At the r2SCAN level, AlAs:Cd (F-43m, N_Cd = 3.4×10²⁰ cm⁻³, 1.56% of Al sites) (periodic array of neutral dopants, at the undoped r2SCAN lattice, site symmetry -43m) (remark: not checked against measurements) shows a mean nearest-neighbor distance of Cd of 2.598 Å, a displacement of Cd from the lattice site of 0.00 Å and a mean nearest-neighbor distance of the replaced atom in the undoped host of 2.459 Å.